Computed values

* Li3Nb3Mo4B20 (Imm2, No. 44): r²SCAN, Reuss's bound at 300 K bulk modulus (Reuss bound) at 300 K calculated with r²SCAN 251.8 GPa